First-principles data

With r²SCAN, we obtain for Pd$_{6}$Ga in R-3m (remark: elastically unstable) a density of 11.3 g/cm³.

With r²SCAN, we obtain for Pt$_{6}$Bi$_{2}$As in C2/m a permittivity at 633 nm (ε1) of 2.2 and a permittivity at 633 nm (ε2) of 26.

Calculations on NaCaGeO3(OH) in P21 with r²SCAN yield a hole mass (at 7° from [101]) of 6.3 m_e, a hole mass (along b) of 7.7 m_e and a hole mass (at 7° from [10−1]) of 9.7 m_e.

With r²SCAN, we obtain for La$_{2}$RhPt$_{3}$Al$_{4}$ in P-4m2 a mean Bader charge (La) of 1.61 e, a mean Bader charge (Rh) of -1.60 e, a mean Bader charge (Pt) of -2.91 e and a mean Bader charge (Al) of 1.78 e.

With r²SCAN, we obtain for Cu$_{3}$OsCl$_{8}$ in C222 a volume of 21.1 Å³ per atom.

Calculations on TlNi(CO$_{3}$)$_{2}$ in R-3 with HSE yield a sizes of the largest moments within atomic spheres (Ni) of 1.74 μB and a sizes of the largest moments within atomic spheres (Tl) of 0.26 μB.

With r2SCAN + SOC, we obtain for ordered Cs$_{0.5}$K$_{0.375}$Na$_{0.125}$Br in R-3m a valence spin splitting of 0.00 meV, a valence spin splitting coefficient α of 0.00 eV Å, a conduction spin splitting of 0.00 meV and a conduction spin splitting coefficient α of 0.00 eV Å.

Calculations on Cu5Mn2O10 in P-1 with r2SCAN+U yield an energy above hull of 152 meV/atom and a density of 4.90 g/cm³.

Calculations on Cs2Al2O(PO4)2 in P-1 with HSE yield a calculated least direct gap of 6.94 eV and a calculated band gap with spin-orbit coupling of 6.80 eV.

With r²SCAN, we obtain for Ti$_{2}$Au$_{6}$In in C2/m a resistivity times mean free path along worst axis of 32.8 ×10⁻¹⁶ Ω m².

Calculations on KCrP$_{2}$Se$_{5}$S$_{2}$ in C2 with r2SCAN+rVV10 shifted to the HSE06 gap yield a refractive index at 589 nm (at 3° from c) of 2.51, a refractive index at 589 nm (along b) of 2.74 and a refractive index at 589 nm (nearly perpendicular to the bc plane) of 2.84.

With r²SCAN, we obtain for HfTiMoAu in P4mm a quadrupole coupling size (Ti) of 9.81 MHz, a highest NQR line (Ti) of 2.10 MHz, a field gradient Vzz (Mo) of 10.5 ×10²¹ V/m², a field gradient's asymmetry (Mo) of 0.00, a quadrupole coupling size (Mo) of 5.59 MHz and a highest NQR line (Mo) of 1.68 MHz.

Calculations on Au$_{6}$SnBi in Pmm2 with r²SCAN yield an absorption of a small sphere in water (400 to 700 nm) of 14 μm²/μm³ and an absorption of a small sphere in water (700 to 1350 nm) of 3.4 μm²/μm³.

With r²SCAN, we obtain for Mo2Al13 in P-1 a nearest neighbours (Al–Al) of 2.55 Å and a nearest neighbours (Mo–Al) of 2.60 Å.

Calculations on CrBe12 in I4/mmm with r²SCAN yield a colour CIELAB (L*) of 74, a colour CIELAB (a*) of 3, a colour CIELAB (b*) of -2 and a colour CIELAB (C*) of 4.

Calculations on MgNiCu$_{2}$ in I4/mmm with r²SCAN yield a mean Bader basin volume (Mg) of 5.0 Å³, a mean Bader basin volume (Ni) of 15.2 Å³ and a mean Bader basin volume (Cu) of 14.8 Å³.

With r2SCAN+rVV10, we obtain for C$_{17}$H$_{15}$NO in P-1 a mean Bader basin volume (C) of 10.3 Å³, a mean Bader basin volume (H) of 6.2 Å³, a mean Bader basin volume (O) of 17.9 Å³ and a mean Bader basin volume (N) of 13.2 Å³.

Calculations on ScAu$_{8}$ in I4/mmm with r²SCAN yield an elastic constant (C11) of 158 GPa, an elastic constant (C12) of 130 GPa, an elastic constant (C13) of 137 GPa, an elastic constant (C33) of 157 GPa, an elastic constant (C44) of 27.6 GPa and an elastic constant (C66) of 16.9 GPa.

With r²SCAN, we obtain for Hf$_{6}$Zr$_{3}$O in Cmc2$_{1}$ a states at the Fermi level per eV per atom of its element (Hf 5d) of 0.47, a states at the Fermi level per eV per atom of its element (Zr 4d) of 0.52 and a states at the Fermi level per eV per atom of its element (O 2p) of 0.019.

Calculations on Zr$_{3}$Ni$_{2}$Ru in P4/mmm with r²SCAN yield a reflectance (450 nm) of 44 %, a reflectance (550 nm) of 46 %, a reflectance (633 nm) of 51 % and a reflectance (650 nm) of 53 %.

Calculations on Cs$_{4}$ZnH$_{6}$ in Cm with r2SCAN+rVV10 yield a volume of 25.4 Å³ per atom.

Calculations on AgPdTe4 in C2/m with r2SCAN+rVV10 yield a bulk modulus of 50 GPa.

With r²SCAN, we obtain for Sr$_{2}$AuIn$_{3}$ in Fmmm a colour CIELAB (L*) of 80, a colour CIELAB (a*) of 4, a colour CIELAB (b*) of 16 and a colour CIELAB (C*) of 17.

With r²SCAN, we obtain for Y$_{2}$Rh$_{2}$Cu in C2/c a reflectance (450 nm) of 51 %, a reflectance (550 nm) of 53 %, a reflectance (633 nm) of 53 % and a reflectance (650 nm) of 53 %.

With r²SCAN, we obtain for YNi$_{2}$B in P6$_{2}$22 a reflectance (450 nm) of 53 %, a reflectance (550 nm) of 52 %, a reflectance (633 nm) of 55 % and a reflectance (650 nm) of 55 %.

With r2SCAN+U, we obtain for Rb$_{3}$Mg$_{2}$PuCl$_{9}$ in P-3m1 a mean Bader charge (Rb) of 0.89 e, a mean Bader charge (Mg) of 1.75 e, a mean Bader charge (Pu) of 1.56 e and a mean Bader charge (Cl) of -0.86 e.

With r2SCAN+rVV10, we obtain for Tl$_{8}$Br$_{4}$Cl$_{3}$F in C2/m an electrons per atom (filled shells, Tl 6s) of 1.9, a band centre from the valence band top (filled shells, Tl 6s) of -3.97 eV, an electrons per atom (filled shells, Tl 6p) of 0.6, a band centre from the valence band top (filled shells, Tl 6p) of -2.96 eV, an electrons per atom (filled shells, Br 4p) of 5.4 and a band centre from the valence band top (filled shells, Br 4p) of -2.12 eV.

Calculations on MnAs$_{4}$ in C2/m with r²SCAN yield a log moment slope with log volume of 1.02 and a hydrostatic bulk modulus of 34.9 GPa.

With r²SCAN, we obtain for Cu$_{5}$Zn$_{7}$ in C2/m an absorption of a small sphere in water (400 to 700 nm) of 17 μm²/μm³ and an absorption of a small sphere in water (700 to 1350 nm) of 1.3 μm²/μm³.

Calculations on Ca10Ge6F in I-42m with r²SCAN yield a volume of 25.5 Å³ per atom.

Calculations on BaCa$_{2}$La in P4/mmm with r²SCAN yield a net moment of 0.00 μB per atom.

With r2SCAN+rVV10, we obtain for Cs$_{3}$SbBr$_{6}$ in P4$_{2}$/m an energy above hull of 0.0 meV/atom, a cohesive energy of 2.96 eV/atom, a density of 4.40 g/cm³ and a formation energy with spin-orbit coupling of -1.557 eV/atom.